intermetallic Ta2RhIrSn2 (#6)
functional: r2SCAN meta-GGA
gap slope with pressure: 1.8 meV/GPa
theoretical gap slope with log volume: -0.34 eV
theoretical least direct gap slope with log volume: -0.34 eV
hydrostatic bulk modulus: 189 GPa

yttrium neptunium oxide (Y2NpO6) (#71)
functional: r2SCAN+U
nearest neighbours (Np–O): 2.13 Å
nearest neighbours (Y–O): 2.28 Å

intermetallic RuIr2Ga3 (#65)
functional: r2SCAN meta-GGA
bulk modulus: 243 GPa

SrU2S5 (P21/c)
functional: r2SCAN meta-GGA
other spins edge below the valence band top: 0.90 eV
other spins edge above the conduction band bottom: 0.84 eV

Ba2ZnB2O6 (#12)
functional: r2SCAN + spin-orbit coupling
valence spin splitting: 0.00 meV
valence spin splitting coefficient α: 0.00 eV Å
conduction spin splitting: 0.00 meV
conduction spin splitting coefficient α: 0.00 eV Å

calcium rhodium carbide (Ca3RhC4) (#12)
functional: r2SCAN meta-GGA
states at the Fermi level: 0.27 per eV per atom

intermetallic Hf3Pd4Al (#123)
functional: r2SCAN meta-GGA
formation energy: -0.69 eV/atom

intermetallic Ta2MnPd9 (#123)
functional: r2SCAN meta-GGA
sizes of spin moments (with spin-orbit coupling, Mn): 4.33 μB

KLuGe2O6 (C2/c)
functional: r2SCAN meta-GGA
distance to the next valence band: 0.04 eV

VMo2Cr (Fm-3m)
functional: r2SCAN meta-GGA
reflectance (450 nm): 59 %
reflectance (550 nm): 63 %
reflectance (633 nm): 60 %
reflectance (650 nm): 60 %

SrNiP (P213)
functional: r2SCAN meta-GGA
bulk modulus: 84 GPa

intermetallic TaMnNi14 (#123)
functional: r2SCAN meta-GGA
formation energy: -0.09 eV/atom